With DFT-PBEsol, we obtain for Ti2Co3Al (P4/mmm) a lowest optical-branch frequency at the BZ center (negative for an imaginary mode) of 132.8 cm-1. Calculations on ScHf$_{3}$Zr$_{2}$ (P$\bar{6}$2m, hexagonal) with DFT-r2SCAN yield a density of states N(E) averaged over approximately E$_{F}$ ± 0.2 eV of 0.631 states/eV per atom, an orientationally averaged unscreened plasma frequency of 3.161 eV, a Drude plasma frequency for light polarized in the basal plane of 3.332 eV, an intraband plasma frequency ω$_{p}$ (E ∥ c) of 2.788 eV, a ⟨ρλ⟩ (orientational average) of 20.94 10⁻¹⁶ Ω m² and an in-plane ρλ product of 19.61 10⁻¹⁶ Ω m². Calculations on Ag$_{2}$In (Pmmn, orthorhombic) with DFT-PBEsol yield a density of states N(E) averaged over approximately E$_{F}$ ± 0.2 eV of 0.257 states/eV per atom, an orientationally averaged unscreened plasma frequency of 7.163 eV and a ⟨ρλ⟩ (orientational average) of 11.80 10⁻¹⁶ Ω m². Calculations on AgLa$_{3}$Y$_{2}$ (P4/mmm, tetragonal) with SevenNet-0 (machine-learned potential) yield a volume of 33.1 A^3/atom. Calculations on CaGa$_{2}$B$_{2}$O$_{7}$ (R32, rhombohedral) with DFT-PBEsol yield a lowest optical-branch frequency at the BZ center (negative for an imaginary mode) of -68.05 cm-1, a mean electronic dielectric constant ε$_{∞}$ of 2.747, a direction-averaged n(0) of 1.657 and an optical birefringence (extraordinary minus ordinary) of -0.049. With PET-OMat-S (machine-learned potential), we obtain for MgHg$_{3}$SeTe$_{3}$ (R3m, rhombohedral) (-0.8% biaxial strain in the (0001) plane) a lowest optical-branch frequency at the BZ center (negative for an imaginary mode) of 17.96 cm-1. In the lab, Y6WO12 (R-3) shows a formation enthalpy of -6694 kJ/mol. Calculations on Y6WO12 (R-3) with BLYP (remark: doubtful: it includes the strain energy of another functional's geometry) yield a ΔH$_{f}$ of -3.54 eV per atom. In experiments on CdO (NaCl structure, Fm-3m), the Debye temperature is 255 K (diffraction, divalent-ion scattering factors, X-ray Debye-Waller factors). With DFT-r2SCAN, we obtain for CdO (Pm$\bar{3}$n, cubic) an isotropic Poisson ratio (VRH) of 0.429, a longitudinal acoustic velocity (polycrystalline average) of 4.443 km/s, a v$_{t}$ (polycrystal) of 1.569 km/s and a Θ$_{D}$ (elastic) of 194.6 K. Calculations on Ti$_{3}$Pt (Pm$\bar{3}$n, cubic) with PBEsol+DMFT yield a maximum dynamically screened moment of a d shell in the paramagnetic state of 0.199 μB, a maximum instantaneous local moment of a d shell of 1.641 μB and an effective mass enhancement of 1.204. With DFT-PBEsol, we obtain for VCrB2 (Amm2) (at 10 GPa) a volume of 8.2 A^3/atom. Calculations on Tl2Ga2S3Te (P3m1) (at 1.5 GPa) with r²SCAN+D3(BJ) yield a unit cell dimension a of 3.862 Å, a length of lattice vector c of 15.89 Å, a ρ of 6.249 g/cm^3, an average nearest-neighbour interatomic distance of 2.536 Å, a minimum first-shell coordination distance d$_{min}$ of Ga of 2.414 Å and a d$_{max}$ from Ga to its first coordination shell of 2.604 Å. Calculations on TaW$_{2}$B$_{6}$ (R$\bar{3}$m, rhombohedral) with DFT-PBEsol yield a density of states N(E) averaged over approximately E$_{F}$ ± 0.2 eV of 0.303 states/eV per atom. Calculations on Sn$_{3}$GeSe$_{4}$ (Cm, monoclinic) (at 1.5 GPa) with DFT-HSE06 yield a calculated min. direct gap of 1.123 eV. With DFT-r2SCAN, we obtain for La$_{2}$Mn$_{2}$O$_{3}$Te$_{2}$ (I4/mmm, tetragonal) (-2.4% biaxial strain in the (100) plane) a calculated band gap of 1.01 eV. Calculations on Ga$_{4}$PAs$_{2}$Sb (I$\bar{4}$, tetragonal) with DFT-PBEsol yield a v$_{t}$ (polycrystal) of 2.831 km/s and a Θ$_{D}$ (elastic) of 327.2 K. Calculations on K$_{2}$Na$_{2}$SiO$_{4}$ (C2/m, monoclinic) with DFT-r2SCAN (remark: doubtful) yield a hole effective mass m$_{h}$* harmonically averaged over directions of 1.075 m_0.